Computed values

formula, symmetry, system, functional, remark, result, experiment
Mg-Ti-Ir-Ga compound MgTiIrGa, "F-43m, No. 216", -, DFT-PBEsol, -, electron effective mass 0.90 m₀, -
TiSnTe4, I-4, -, DFT-PBEsol, -, elastic stiffness c44 9.76 GPa; Voigt-Reuss-Hill Poisson ratio ν_VRH 0.316; longitudinal wave velocity of the polycrystalline aggregate 2.160 km/s; polycrystalline transverse sound velocity 1.121 km/s; θ_D from the mean sound velocity 115.5 K, -
Ga2Cu2Se3Te, "C2, No. 5", -, r2SCAN+D3(BJ), -, calculated energy band gap 0.57 eV, -
In7PAs6, R3m, +1% uniaxial strain along [11-20], DFT-HSE06, -, volume 28.2 Å3/atom, -
RuMoCN, Amm2, -, BEEF-vdW, -, ΔE_f 0.19 eV/atom, -
PdNiRh4La2B2, "I4/mmm, No. 139", -, MACE-MPA-0 (machine-learned potential), without LO-TO splitting, maximum zone-center phonon frequency (no LO-TO splitting) 502 1/cm, -
strontium palladium antimonide (SrPdSb), "P6_3/mmc, No. 194", -, DFT-r2SCAN, -, volume 27.5 Å3/atom, -
CaO2, Cmcm, -, DFT-HSE06, without LO-TO splitting, maximum zone-center phonon frequency (no LO-TO splitting) 946 1/cm, -
RhCu2, P-3m1, -, DFT-r2SCAN, -, density of states N(E) averaged over approximately E_F ± 0.2 eV 0.822 states/eV per atom; mean Fermi speed 3.766 10⁵ m/s; ħω_p (directional average) 6.795 eV; intraband plasma energy for polarisation parallel to the basal plane 7.010 eV; unscreened plasma frequency along c 6.345 eV; direction-averaged resistivity scaling figure of merit (ρ_0λ) 7.044 10⁻¹⁶ Ω m², -
AlBN2, P-4m2, at 5 GPa, B3PW91, -, calculated minimum direct band gap 4.896 eV, -
hafnium tungsten titanium oxide (HfW2TiO8), "Cmmm, No. 65", on the lattice of HfZr2TiO8, DFT-r2SCAN, -, density of states N(E) averaged over approximately E_F ± 0.4 eV 0.485 states/eV per atom, -
BaSe2Te, "Cc, No. 9", -, PET-MAD-S 1.6+D3(BJ) (machine-learned potential), doubtful: it relaxed to a cell whose proportions differ from the given one's by over 8%, Hill shear modulus 8.92 GPa; VRH-averaged elastic modulus E 23.45 GPa; Voigt-Reuss-Hill Poisson ratio ν_VRH 0.315; longitudinal wave velocity of the polycrystalline aggregate 2.620 km/s; polycrystalline transverse sound velocity 1.362 km/s; θ_D from the mean sound velocity 136.8 K, -
MnCd4Se2Te3, "Imm2, No. 44", -, r2SCAN0, not the ground state, total magnetic moment per atom 0.50 μB per atom, -
Ta-Nb-V compound Ta4Nb3V, "P4/mmm, No. 123", -, DFT-r2SCAN, -, bulk resistivity at room temperature 24.1 μΩ-cm, -
Al2PAsO8, "Cmmm, No. 65", -, SevenNet-l3i5 (machine-learned potential), -, K_0 217 GPa, -
akimotoite (MgSiO3), R-3, +4.5% shear strain between [11-20] and [0001], optB86b-vdW, -, calculated minimum direct band gap 6.463 eV, "unstrained MgSiO3 (enstatite, Pbca): band gap = 8.8 eV (300 K, normal-incidence specular reflectance)"
V-Mo compound VMo3, "P4/mmm, No. 123", -, HSE12, -, elastic stiffness c13 156.6 GPa; elastic stiffness c33 525.1 GPa; elastic stiffness c44 94.76 GPa; Voigt-Reuss-Hill Poisson ratio ν_VRH 0.309; longitudinal wave velocity of the polycrystalline aggregate 6.801 km/s; polycrystalline transverse sound velocity 3.577 km/s, -
Hf-Nb-Cr compound HfNbCr4, "F-43m, No. 216", +1.5% biaxial strain in the (110) plane, DFT-r2SCAN, -, theoretical density 9.224 g cm⁻³; mean nearest-neighbour distance 2.594 Å; shortest Hf–neighbor distance in the first coordination shell 2.876 Å; d_max from Hf to its first coordination shell 3.063 Å; ε_zz (z normal to the (110) plane) -1.482 %, -
InGaAlP3, C2221, -, PET-OMAD-S+D3(BJ) (machine-learned potential), -, ΔE_f -0.34 eV/atom, -
CoCuAl2, P4/mmm, on the lattice of TiCuAl2, DFT-r2SCAN, -, mean nearest-neighbour distance 2.715 Å; ⟨d⟩ from the Co site to its 12 NNs 2.735 Å, -
ZrP2O6F2, P-3m1, -, r2SCAN+D3(BJ), -, ΔE_f -2.97 eV/atom, -
YLaSbTe, "R3m, No. 160", -, DFT-PBEsol, -, volume 30.7 Å3/atom, -
tungsten copper selenide (WCuSe2), "P6_3mc, No. 186", -, PET-OMat-S (machine-learned potential), without LO-TO splitting, maximum zone-center phonon frequency (no LO-TO splitting) 256 1/cm, -
Cd2GeSn3Se6, "C2/m, No. 12", -, DFT-r2SCAN, -, volume 25.0 Å3/atom, -